DFT results

r2SCAN, for the best-conducting or the mean polarisation run on Fe5Co2 (R-3m) (remark: above a zero of ε1 at 2.27 eV that is too damped to count) finished: energy of the lowest plasmon for the best-conducting or the mean polarisation = 6.99 eV